With rev-vdW-DF2, we obtain for monoclinic double perovskite Sr2ScNbO6 a calculated E_g^dir of 3.099 eV.

With PBEsol, we obtain for a (010)-oriented surface of CaPdGe in P2_1/c (5.7-Å-thick slab) an E_vac − E_F of 3.55 eV.

Calculations on 2H-stannic sulfide in P-3m1 with TASK yield a CBM effective mass of 0.51 m_e.

Calculations on P replacing O in CdPbO3 in R-3 (1 in every 18 substituted) with HSE06 yield a calculated energy gap between occupied and unoccupied states of 0.163 eV, a total spin magnetic moment of the cell of 1 μB and a maximum site-projected spin moment of 0.579 μB.

With LDA, we obtain for Rh substituting for Fe in FeGa3 in P42/mnm (1 in 8) (remark: doubtful: the moment doesn't fit the electron count, so bands are partly filled on this k-mesh) a total spin magnetic moment of the cell of 0.794 μB and a maximum site-projected spin moment of 0.287 μB.

Calculations on Zr2AuAg in P4mm with PBEsol yield a near-Fermi-level density of states (DOS, window half-width ≈ 0.2 eV) of 0.537 states/eV per atom, a Fermi velocity averaged over the Fermi surface of 4.922 10⁵ m/s, a G_VRH of 58.95 GPa, a VRH-averaged elastic modulus E of 154.2 GPa, a second-order elastic constant C11 of 179.4 GPa and a second-order elastic constant C12 of 112.5 GPa.

Calculations on neutral interstitial Xe in CaInVF6 in P312 (27-atom simulation cell) with PBEsol yield a maximum host-atom displacement Δr_max of 1.210 Å.

With LDA, we obtain for a (010)-oriented surface of scrutinyite (plumbic oxide) (14.8-Å-thick slab) (remark: doubtful: the gap is so narrow that the bands may be crossed or inverted) a calculated E_g^dir of 0.240 eV.

Calculations on YSc2S3 in P-3m1 with WC yield a near-Fermi-level density of states (DOS, window half-width ≈ 0.4 eV) of 0.523 states/eV per atom.

With r²SCAN, we obtain for Co substituting for Cu in CaNi3CuB in P6/mmm (1 in 6) a near-Fermi-level density of states (DOS, window half-width ≈ 0.4 eV) of 0.414 states/eV per atom, a spin polarisation near the Fermi level of -13.66 %, a total spin magnetic moment of the cell of 2.134 μB and a maximum site-projected spin moment of 1.960 μB.

Calculations on the (10-10) surface of ScAg3Zn2 in P63/mmc (3.9 Å film) with r²SCAN yield an E_vac − E_F of 3.99 eV.

Calculations on neutral Mo on the Al site (site 3 of 5) in MoRuCoAl9 in P1 (36-atom supercell, referenced to the pure elements) with r²SCAN (remark: doubtful) yield a formation energy of 0.50 eV.

With HSE12s, we obtain for a (001)-oriented surface of BaRh4Sn6 in I-42m (4.8-Å-thick slab) a calculated E_gap of 0.00 eV.

Calculations on the (10-10) surface of MgRh3In2 in P-3m1 (7.7 Å film) with r²SCAN yield an average nearest-neighbour interatomic distance of 2.668 Å, a slab thickness between the outermost nuclei of 6.500 Å and a closest atom–atom distance of 2.610 Å.

With GW (G0W0@r2SCAN), we obtain for a neutral P vacancy in KBPO4F in Cc (48-atom simulation cell) a calculated energy gap between occupied and unoccupied states of 4.265 eV.

Calculations on a (100)-oriented surface of AuAg8 in I4/mmm (4.3-Å-thick slab) with r²SCAN (remark: doubtful) yield a near-Fermi-level density of states (DOS, window half-width ≈ 0.2 eV) of 0.271 states/eV per atom.